First-principles data

r2SCAN+rVV10 run on C₇H₈N₂O (space group P2₁, monoclinic) finished: ΔH_f = -0.22 eV per atom
r2SCAN+rVV10 run on TlRbBr₂ (space group P4/mmm, tetragonal) finished: bulk/shear modulus ratio = 1.89, compressional wave velocity = 2.63 km s⁻¹, transverse acoustic velocity = 1.47 km s⁻¹, Debye sound velocity v_D = 1.63 km s⁻¹, θ_D = 153 K, glass limit of κ_lat = 0.31 W/mK
r2SCAN meta-GGA run on Ba2In6Sn3 (space group P-62m) finished: volume-normalized absorption cross section of a small nanosphere in water (400–700 nm) = 12 μm²/μm³, volume-normalized absorption cross section of a small nanosphere in water (700–1350 nm) = 3.9 μm²/μm³
r2SCAN+U shifted to the HSE06 gap run on CeOCl (cerium oxychloride) (space group P4/nmm, tetragonal) finished: zero-frequency electronic refractive index = 1.94, high-frequency dielectric constant = 3.78, refractive index at a wavelength of 589 nm = 1.97, Δn(λ → ∞) = 0.034, 589 nm birefringence = 0.036, constringence = 45